First-principles data

compound; case; theory; remark; result
Si; carbon at an interstitial site adjacent to hydrogen at an interstitial site, charge 0, spin 1/2, about C1 symmetry, nucleus: Si with 4 Si at 2.33 to 2.36 Å, 3.69 Å from the atom with the most spin; hybrid DFT (HSE06); the isotropic part lacks core polarization; "smallest-magnitude principal value of the ²⁹Si hyperfine tensor -23.2 MHz; ²⁹Si hyperfine parameter A_2 (principal values ordered by magnitude) -24.1 MHz; ²⁹Si principal hyperfine coupling constant of largest magnitude -33.0 MHz"
cubic O₃Y₂; gadolinium replacing yttrium, on the 24d site with 6 O neighbours at a mean 2.28 Å, with the pure elements as reservoirs; rev-vdW-DF2 with HSE06 band edges; "the guest's 4f shell is frozen; not checked against measurements"; "defect formation energy at mid-gap 0.40 eV; lowest-formation-energy charge state at midgap 0.00 e"
(CH₃)₃CN/Mo₃Si(110) adlayer system with Si termination; 1.35 nm² cell; r2SCAN+rVV10//rev-vdW-DF2; "not checked against measurements; the surface itself rearranges; a forced packing, past saturation"; "mean formation energy per adsorbate at 4.4 per nm², referenced to CH₄(g), NH₃(g) and H₂(g) 3.38 eV; mean formation energy per adsorbate at 5.2 per nm², referenced to CH₄(g), NH₃(g) and H₂(g) 4.11 eV"
free-standing (110)-cut membrane of rutile-structured GeO₂ (P42/mnm) comprising 4 cationic layers; bare; r2SCAN+rVV10; not checked against measurements; "surface stress component parallel to the 2.88 Å lattice vector (positive = tensile) 4.78 N/m; transverse surface stress (90° to the 2.88 Å cell axis, tensile > 0) -1.22 N/m; magnitude of the shear component of the surface stress along the 2.88 Å axis 0.00 N/m"